[PBEsol] intermetallic LaIrGa3 (I4mm, No. 107): lowest optical-branch frequency at the BZ center (negative for an imaginary mode) = 60.24 cm^-1
[optB88-vdW] lutetium scandium tantalum oxide Lu3Sc3TaO12 (R3, No. 146) (remark: doubtful: it includes the strain energy of another functional's geometry): Sc6TaO12–Lu6TaO12 mixing energy (R-3 endmembers as reference) = 9.776 meV per atom